First-principles data

PBEsol on HSE06 geometries gives a phosphorus-on-indium antisite defect (P_In) in indium monophosphide (charge +1, spin 1/2, about C3v symmetry, nucleus: In with 4 P at 2.56 Å, 6.46 Å from the atom with the most spin, mean of 3 alike) (remark: its structure isn't quite that of the measured centre; the isotropic part lacks core polarization) a ¹¹⁵In isotropic hyperfine constant of 53.7 MHz and an axial component of the ¹¹⁵In hyperfine tensor, (A∥ − a_iso)/2 of 2.32 MHz. rev-vdW-DF2 predicts that the loss of one H atom from adsorbed NH3 to the Rh(100) surface, leaving NH2* and H* has a transition-state N–H bond length for the bond being broken of 1.43 Å, a ν‡ (magnitude of the imaginary frequency, fixed slab) of 1097 1/cm, a q_Bader(ads) at the TS of -0.03 e and a zero-point energy correction to the forward activation energy of -0.16 eV. DFT-PBEsol predicts that the solute Mn on the (111) surface of Ir in Fm-3m (unreconstructed, with the B step (close-packed, with a triangular microfacet), on the vicinal (332) surface with terraces 12.5 Å wide, one Mn per 8.1 Å of step, with Mn in place of a top-layer Ir atom at the step's foot) has a local magnetic moment on Mn of 2.8 Bohr magnetons. transition-state theory on rev-vdW-DF2//r²SCAN+rVV10 predicts that the reaction O-SbBr2* + H2O → O-SbBr(OH)* + HBr (co-reactant's ligand exchange; following O-H* + SbBr3 → O-SbBr2* + HBr; the grafted Sb is bonded to one O of the surface) on α-cristobalite SiO2(101) surface with a single-silanol density of 4.9 nm⁻² (1.63 nm² cell) (remark: r2SCAN+rVV10 missed its lab check on barriers; a barrierless path may exist; a lower path may exist; the products lie above the transition state) has a log10 of the reaction rate per free site in s⁻¹ from the gas at 1 Torr and 100 °C of -0.9, a log10 of the reaction rate per free site in s⁻¹ from the gas at 1 Torr and 200 °C of -0.5, a log10 of the reaction rate per free site in s⁻¹ from the gas at 1 Torr and 300 °C of -0.3, a log10 of the reaction rate per free site in s⁻¹ from the gas at 1 Torr and 400 °C of -0.1, a common logarithm of the rate constant in s⁻¹ for the adsorbed reactant to cross the barrier at 100 °C of 2.2 and a common logarithm of the rate constant in s⁻¹ for the adsorbed reactant to cross the barrier at 200 °C of 4.2. r²SCAN on r²SCAN+rVV10 geometries predicts that an N atom (in a molecule with no bond to the surface; bonded to 2 C and Si) of intact adsorbed SiMe3(NEt2) on Ru(0001) surface with a monolayer of hydrogen adsorbed at fcc hollow sites (coverage 0.99 per nm²) (remark: at best metastable, as a reacted form is lower) has a ground-state q_Bader(N) of -1.53 e. r²SCAN ΔSCF on r²SCAN+rVV10 geometries gives a C atom (in C2H2; bonded to H and C, and to Cl of the surface) of reacted C2H2 (turned into C2H2Cl (with Cl from the slab, on Si)) on silicon (100) surface in the 2×1 reconstruction with one chlorine atom bonded to each dimer atom (coverage 0.85 per nm²) (remark: not checked against measurements; other products may be lower) a C 1s initial-state CLS relative to the C bonded to H and C in the free C2H2 molecule of 2.44 eV. DFT-r2SCAN gives Tl-doped Si3Ge (P-4m2, 1.04% of Si sites substituted, 3.8×10²⁰ cm⁻³) (ordered alloy, periodic array of neutral dopants, site beside 2 Si and 2 Ge, at the undoped r2SCAN lattice, site symmetry mm2, no spin-orbit coupling) (remark: not checked against measurements; another form is close in energy, and other methods may prefer it; one dopant per cell can't show mixed charge states) a free holes per dopant of 1. RPBE-D3//r²SCAN+rVV10 predicts that Pt(MeCp)Me3 adsorbed on bare GaAs(110) (coverage 0.74 per nm², intact) (remark: the same calculation in r2SCAN+rVV10 missed its lab check; partly dissociated, with a bond stretched by over 18%) has an adsorption energy, negative when adsorption is favourable of -1.06 eV. r²SCAN on r²SCAN+rVV10 geometries gives a Si atom (in CH3Cl2Si; bonded to C and 2 Cl, and to O of the surface) of reacted SiMeCl3 (split into CH3Cl2Si (on Hf and O) and Cl (on Hf)) on hydroxylated monoclinic HfO2 (-111) facet with 2.3 terminal OH and 2.3 μ-OH groups per nm² (coverage 0.76 per nm²) (remark: other products may be lower) a ground-state q_Bader(Si) of 2.93 e, a Bader charge of Si with the core hole (hole charge included) of 2.46 e and an extra electrons in the adsorbate's Bader volumes with the core hole relative to the ground state (overestimate of charge transfer) of 0.31. DFT-HSE06 gives V_O + H near the interface of a-Hf0.5Zr0.5O2 on a-SiO2 (0.3 Å into the amorphous Hf0.5Zr0.5O2 from interface 1) (remark: one site in one model) a spin-only total magnetic moment of the supercell, charge state 0 of 1 Bohr magnetons, a shortest bond distance from the H atom, to a neighbouring Si, charge state 0 of 1.495 Å, an intrinsic atomic orbital (IAO) partial charge of H in charge state 0 of -0.20 e and a Hirshfeld spin population of the most spin-polarized atom, Zr, charge state 0 of 0.58 Bohr magnetons. r²SCAN-D4//ωB97X-D3(BJ) predicts that the gas-phase dissociative ionization e⁻ + GeCl2(NMe2) → GeCl2 + NMe2⁺ (rearranged) + 2 e⁻ (remark: not checked against measurements) has a 0 K thermochemical limit for the reaction of 7.25 eV. RPBE//rev-vdW-DF2 gives the transfer of one iodine atom from AlI3* to the surface, leaving AlI2*, on CoAl(110) (Al/Co-terminated, 6.6 preadsorbed CO/nm²) (0.91 nm² cell) (remark: the saddle has no imaginary mode on a rigid slab; the layer rearranges into a higher form than its reference, and a lower one may exist) a transition-state energy referenced to the vapour-phase reactant of 1.41 eV. DFT-PBEsol predicts that v_N-mediated As_N diffusion in WC-type tantalum(III) nitride (path: the lowest for long-range travel within one plane) (remark: a doubtful electronic state; not checked against measurements) has an E_m of 4.76 eV. RPBE//rev-vdW-DF2 gives the dissociation of adsorbed SiH4 into adsorbed SiH3 and adsorbed H on the Si-terminated (011) surface of PtSi (b < a < c setting) precovered with 10.1 F per nm² (1.58 nm² cell) (remark: the layer has a lower arrangement that the search missed; the surface itself rearranges; counts from the reactant's rearranged layer; the top may be too high, as its layer is in a higher form than the reactant's; may include a further rebuilding of the surface; the barrier may be too low, as DFT didn't follow the whole path; it binds differently on the clean surface) a transition-state destabilization relative to the clean surface, both energies referenced to the gas (positive = less stable) of 1.00 eV. DFT-r2SCAN gives a substitutional silicon impurity at the yttrium site complexed with a substitutional nitrogen impurity at the oxygen site (Si_Y–N_O) in cubic yttrium sesquioxide in Ia-3 (charge +2, on the Y site with 6 O at 2.25 to 2.33 Å) an Y Bader charge (one atom, 3.0 Å from the defect center) of 2.19 e, an Y Bader charge (one atom, 3.2 Å from the defect center) of 2.17 e, an O Bader charge (one atom, 3.4 Å from the defect center) of -1.47 e, an O Bader charge (one atom, 3.5 Å from the defect center) of -1.47 e, an O Bader charge (one atom, 3.6 Å from the defect center) of -1.47 e and an Y Bader charge (one atom, 3.7 Å from the defect center) of 2.21 e. harmonic transition-state theory on optB88-vdW//rev-vdW-DF2 predicts that the Si3H8* → SiH3SiHSiH3* + H* step on Si-terminated NbSi2(10-12) at a CH3 precoverage of 7.8 nm⁻² (1.53 nm² cell) (remark: the same calculation in rev-vdW-DF2 missed its lab check on clean surfaces' barriers; the surface itself rearranges; it may split as it lands; the barrier may be too high, as the path starts above the reactants' lowest state; the layer rearranges into a higher form than its reference, and a lower one may exist; may include a further rebuilding of the surface) has a log10 of the forward rate coefficient in s⁻¹ at 200 °C of -5.4, a log10 of the forward rate coefficient in s⁻¹ at 300 °C of -2.6 and a log10 of the forward rate coefficient in s⁻¹ at 400 °C of -0.7. ωB97X-D3(BJ) predicts that the TS for the homogeneous vapor-phase exchange of ligands that converts ReF6 and SiH(CH3)3 into ReHF5 and SiF(CH3)3 (doublet path) has an imaginary frequency ν‡ (absolute value) of 164 1/cm, a Re–Si distance for the extra bond between the two reactants of 3.09 Å, a Re-Si MBO (additional reactant–reactant bond) of 0.18, a sum of Hirshfeld atomic charges Σq over the fragment from reactant 1 of -0.27 e and a N_α − N_β on the first reactant fragment of 1.00. HSE06-D3(BJ)//r²SCAN+rVV10 predicts that the reaction N-SiH2(NEt2)* + NH3 + NH3 → N-SiH2(NH2)* + HNEt2 + NH3 (co-reactant's ligand exchange; following N-H* + SiH2(NEt2)2 → N-SiH2(NEt2)* + HNEt2; the grafted Si is bonded to one NH of the surface) on (0001) surface of β-Si3N4 covered with NH2 (6.0 nm⁻²) and NH (6.0 nm⁻²) (1.50 nm² cell) (remark: not checked against measurements) has an E_co-ads (both molecules, before reaction), negative if bound of -0.70 eV, an energy of the separated products relative to the separated reactants of 0.15 eV, a ΔE_rxn from separated reactants to products still adsorbed on the surface of -0.63 eV and an E_des (both gaseous products) of 0.77 eV. DFT-r2SCAN gives polar orthorhombic (Pca21) HfO2 with Mg on 6.25% of the cation sites and Nb on 12.5% of the cation sites (stress-free, one quasi-random Hf26Nb4Mg2O64 cell, uniform polarization reversal with the polar and spacer layers swapping roles) (remark: not checked against measurements) a barrier height for polarization switching of 39.0 meV per formula unit, an energy offset of the reversed-polarization state from the starting state, without dopant migration of 1.9 meV per formula unit and a spontaneous polarization P_s (half the switched charge along c) of 51.1 μC cm⁻². optB88-vdW on rev-vdW-DF2 geometries gives an ordered monolayer of the amine C8H19N (R-NH2 → RNH2*, R = octyl) on bare (010) facet of the β polymorph of Ga2O3 (4.37 molecules per nm², 3 per cell) (remark: this kind of calculation missed its lab check; such changes were mostly too negative; includes a rearrangement of the surface) a work function shift relative to the uncoated surface, from the vacuum potential step in the absence of band bending of -2.54 eV. ωB97M-V/SMD//B3LYP-D4 with no outer waters gives the aqueous conversion of [Ca(H2SiO4)(H2O)6] (capped octahedral, singlet, ligand bound by 1 O, protonated at O ×2) to [Ca(H3SiO4)(OH)(H2O)5] (pentagonal bipyramidal, singlet, ligand bound by 1 O, protonated at O ×3) (balanced by liquid water; ligand, in any protonation state: silicate) (remark: not checked against measurements) a standard Gibbs energy difference (products − reactants) at 25 °C of 3.3 kJ mol⁻¹. HSE06 on r²SCAN geometries predicts that an O atom (bonded to 2 Ga and 1 Zn at 1.82 to 1.98 Å) (the higher in coupling of 2 such) in a-InGaZnO (In:Ga:Zn = 1:4:1) (defect-free, quenched sample 3) (remark: such values missed their lab check; a learned potential made the glass) has a ¹⁷O quadrupolar coupling constant C_Q of 5.63 MHz. PBEsol ΔSCF on HSE06 geometries gives an O atom (bonded to 2 Ga at 1.84 to 1.86 Å and 1 Zn at 2.06 Å; 2.6 Å from the defect's centre; 3.3 Å into the amorphous InGaZnO4 from the interface) at an O vacancy with 2 N in place of 2 O beside it (charge +5; spin moment 1 μB; 4.0 Å into the amorphous InGaZnO4 from the interface) in a stack of SiO2 on InGaZnO4 (both amorphous, model 2) (remark: atoms' shifts narrowly missed their lab check; one small model of the interface; the mean of any spin-split line; includes a wider rearrangement of the stack; an unsure alignment; atoms move off their sites; the defect has rebonded away from its first site) an O 1s CLS vs. the same atom with the defect absent of 1.55 eV. a collision-limit estimate on CCSD(T)//PBE0-D3(BJ) gives the gas-phase reaction Co(OAc)2 → Co(OAc) + OAc (remark: not checked against measurements; the program warned about an electronic state) a log10 of an upper bound on the high-pressure rate constant in s⁻¹ at 200 °C of -37.7, a log10 of an upper bound on the high-pressure rate constant in s⁻¹ at 300 °C of -27.7 and a log10 of an upper bound on the high-pressure rate constant in s⁻¹ at 400 °C of -20.7. harmonic transition-state theory on rev-vdW-DF2 gives the surface step SiH3SiH2SiH2* → SiH3SiH2* + SiH2* on molybdenum/silicon-terminated tetragonal MoSi2(110) (remark: this method missed its lab check on barriers; a bond is so stretched that an adsorbate may be little more than its pieces) a log10 of the forward rate coefficient in s⁻¹ at 200 °C of 8.3, a log10 of the forward rate coefficient in s⁻¹ at 300 °C of 9.1 and a log10 of the forward rate coefficient in s⁻¹ at 400 °C of 9.7. DFT-HSE06 predicts that a substitutional palladium impurity at the zinc site (Pd_Zn) in zinc telluride has a shortest Pd–Te bond length, q = -2 of 2.57 Å and a Pd dopant offset from the lattice site at q = -2 of 0.01 Å. PBE0-D3(BJ)//ωB97X-D3(BJ) gives the gas-phase reaction TaClF4 + HCl → TaCl2F3 + HF (remark: the same calculation in ωB97M-V missed its lab check on transition metals' reaction enthalpies) an enthalpy of reaction at 298 K of 26.1 kJ mol⁻¹. RPBE//rev-vdW-DF2 predicts that SiBrI3 on the Si-terminated C49-TiSi2(021) surface (a < c < b) (remark: the same calculation in rev-vdW-DF2 missed its lab check; some starts fell apart, so it may be short-lived) has a surface binding energy of the adsorbate, E_b (negative if bound) of 0.29 eV and a ΔE_f [HBr(g)/SiH4(g)/HI(g)/H2(g) reference] of -2.11 eV. HISS gives H interstitial in amorphous In-Hf-Zn-O (In:Hf:Zn = 3:1:2) (mean over sites) (remark: a learned potential made the glass; not checked against measurements; in r2SCAN it would probably ionise first at some sites) an E_a,min of a single metal-to-metal H hop, q = -1 of 1.00 eV and an E_a,min of the single hop from H on metal to hydroxyl, q = -1 of 1.26 eV. DFT-r2SCAN gives a missing gallium atom complexed with a zinc-on-gallium antisite defect (v_Ga–Zn_Ga) in monoclinic indium gallium zinc oxide in P2/m (with its cations ordered, net spin 4 μB at charge +2 and 3 μB at charge +1) (remark: the same atoms are lower as another defect; one charge would lose its carrier to a band; depends on the cell's size; such barriers missed their lab check, and real ones can be far lower) a classical barrier for hole capture at charge state +1 (configuration-coordinate diagram) of 0.30 eV. DFT-r2SCAN gives an O atom (neighbours Ga at 1.92 Å (which has 4 O), Ga at 2.00 Å (4 O), Zn at 2.06 Å (4 O), Zn at 2.26 Å (4 O); 2.39 Å from the defect) at an O vacancy (charge +2; the missing O was bonded to 1 Ga and 3 Zn; nearest metals Ga at 2.0 Å, Zn at 2.1 Å, Zn at 2.7 Å, Zn at 2.8 Å and Ga at 3.4 Å) in a-InGaZnO (In:Ga:Zn = 1:3:6) (remark: not checked against measurements; a learned potential made the glass; without the cell's charged background, about 0.2 eV higher per unit of positive charge; with the core hole its sign may differ) an O 1s binding energy shift without final-state effects, relative to the O average in the defect-free film of 1.29 eV and a change in the atom's initial-state O 1s binding energy on introducing the defect of 1.26 eV. HSE06 ΔSCF on r²SCAN+rVV10 geometries predicts that a Ta atom (bonded to 5 N, and to O of the surface) of intact adsorbed Ta(NMe2)5 on amorphous Al2O3 with 7.2 OH per nm² (coverage 0.45 per nm²) (remark: its lab check passed, but had no case like this; one small patch, and a learned potential made the glass; the surface is metastable, as it has a lower form; partly dissociated, with a bond stretched by over 18%; its calibration, in a metal, may not carry over; at best metastable, as a reacted form is lower; a bond of the surface opens; less sure for a transition metal in a compound) has an E_B(Ta 4f7/2) (adsorbate-free surface E_vac = 0, calibrated to one experimental line) of 29.43 eV.